{"compound": "amorphous InGaZnO₄ slab bearing 6.9 OH per square nanometer of surface", "system": "band of the umbrella of CH3 bonded to C (3 modes per cell) at the reacting site before the step O-H* + O-SiH2(NHtBu)* → (O)2SiH2* + tBuNH2 (earlier: SiH2(NHtBu)2 binds at O-H and loses NHtBu as tBuNH2), cell area 1.2 nm²", "method": "rev-vdW-DF2", "remark": "such values missed their lab check in r2SCAN+rVV10; one small patch, and a learned potential made the glass", "mean harmonic wavenumber weighted by IR intensity [cm^-1]": 1356}
{"compound": "clean Mo(110) surface", "system": "band of the rock of CH2 bonded to C and three Mo (one mode per cell) at the reacting site before the step Et* + H* → C2H6 (earlier: C2H6 dissociates at a bond to H), cell area 1.1 nm²", "method": "rev-vdW-DF2", "remark": "such values missed their lab check in r2SCAN+rVV10", "harmonic normal-mode frequency [cm^-1]": 630}
{"compound": "bare Ru(0001)", "system": "band of the bend of CH bonded to two C and Co (mixed with the C-C stretch of CH bonded to two C and Co; the 4th highest in wavenumber of 6 such; 2 modes per cell) at the reacting site after the step CoCp(CO)2 → Co(C5H5)(CO)* + CO*, 1.0 nm² cell", "method": "r2SCAN+rVV10", "remark": "such values missed their lab check in r2SCAN+rVV10; the product may have lower forms", "mean harmonic wavenumber weighted by IR intensity [cm^-1]": 1014, "harmonic freq. (deuterated, H → D) [cm^-1]": 777}
{"compound": "SiO₂(101) (α-cristobalite, 4.9 single silanols/nm²)", "system": "band of the Si-O stretch of OH bonded to Si (mixed with the motion of the slab's own bonds; bend of OH bonded to Si; the higher in wavenumber of 2 such; 4 modes per cell) at the reacting site before the step Ga-O-H* + HfCl4 → Ga-O-HfCl3* + HCl (earlier: GaMe3 binds at O-H and loses Me as CH4, then H2O replaces the grafted group's Me with OH, releasing CH4 (twice)), cell area 1.6 nm²", "method": "r2SCAN+rVV10", "remark": "such values missed their lab check in r2SCAN+rVV10", "mean harmonic wavenumber weighted by IR intensity [cm^-1]": 970, "harmonic freq. (deuterated, H → D) [cm^-1]": 939}
{"compound": "hydroxylated monoclinic HfO2(001), with 7.6 bridging OH per nm²", "system": "band of the O-H stretch of OH bonded to two Hf (3 modes per cell) at the reacting site before the step O-H* + MoO2Cl2 → O-MoO2Cl* + HCl, 1.1 nm² cell", "method": "PBEsol", "remark": "such values missed their lab check in r2SCAN+rVV10", "mean harmonic wavenumber weighted by IR intensity [cm^-1]": 3712}
{"compound": "β-Si₃N₄(0001) with NH₂ and NH coverages of 6.0 and 6.0 nm⁻²", "system": "band of the antisymmetric Si-N stretch of N bonded to Hf and two Si (one mode per cell) at the reacting site before the step N-HfCl2(NH2)* + NH3 → N-HfCl(NH2)2* + HCl (earlier: HfCl4 binds at N-H and loses Cl as HCl, then NH3 replaces the grafted group's Cl with NH2, releasing HCl), cell area 1.5 nm²", "method": "rev-vdW-DF2", "remark": "such values missed their lab check in r2SCAN+rVV10", "harmonic normal-mode frequency [cm^-1]": 1034}
{"compound": "otherwise H-covered Si(110)", "system": "band of the rock of BH2 bonded to Ge (mixed with the bend of SiH bonded to Ge and two Si; one mode per cell) at the reacting site after the step BH3(g) → BH2* + H* (at two bonded surface atoms (bare Ge and bare Ge)), 1.3 nm² cell", "method": "rev-vdW-DF2", "remark": "the product may have lower forms", "harmonic normal-mode frequency [cm^-1]": 618}
{"compound": "Ir(111), with a quarter layer of O in fcc hollows (2×2)", "system": "band of the skeletal bend at CH bonded to two C and Pt (mixed with the skeletal bend at C bonded to three C and Pt; one mode per cell) at the reacting site after the step Pt(MeCp)Me3 → C9H15Pt* + H* (Pt(MeCp)Me3 dissociates at a C-H bond of the ring's methyl), cell area 1.0 nm²", "method": "PBEsol", "remark": "such values missed their lab check in r2SCAN+rVV10; the product may have lower forms", "harmonic normal-mode frequency [cm^-1]": 516}
{"compound": "4H-SiC", "space_group": "P6₃mc", "system": "B at the Si position adjacent to a vacancy on the C sublattice (B_Si–V_C), 4H polytype, charge 0, Cs symmetry, local vibrational mode: the 2nd highest of 2, mostly of atoms other than the defect's B, in a phonon gap", "method": "HSE06 at r2SCAN's lattice", "remark": "its lab check passed, but had no case like this", "mode frequency (harmonic) [cm^-1]": 711}
{"compound": "(0001)-oriented α-Al₂O₃ with a hydroxylated surface (15.3 bridging OH sites/nm²)", "system": "band of the wag of CH2 bonded to C and Zn (mixed with the rock of CH3 bonded to C; one mode per cell) at the reacting site after the step O-SiMe3* + ZnEt2 → O-ZnEt* + SiMe3Et (earlier: SiMe3(NMe2) binds at O-H and loses NMe2 as HNMe2), cell area 1.4 nm²", "method": "PBEsol", "remark": "such values missed their lab check in r2SCAN+rVV10; another conformer than in r2SCAN+rVV10; the product may have lower forms", "harmonic normal-mode frequency [cm^-1]": 1151}
{"compound": "wurtzite GaN", "space_group": "P63mc", "system": "In on Ga's site next to interstitial F, charge -1, Cs symmetry, local vibrational mode: the 3rd highest of 7 found about its light atoms, mostly of atoms other than the defect's F", "method": "PBEsol at r2SCAN's lattice", "remark": "further local modes may be missing", "mode frequency (harmonic) [cm^-1]": 769}
{"compound": "ZrSiO4", "space_group": "I41/amd", "system": "P on Si's site next to a vacancy of Zr, charge -1, C1 symmetry, local vibrational mode: the highest of 3 found about its light atoms, mainly a stretch of O-P", "method": "HSE06 at r2SCAN's lattice", "remark": "its lab check passed, but had no case like this", "mode frequency (harmonic) [cm^-1]": 1190}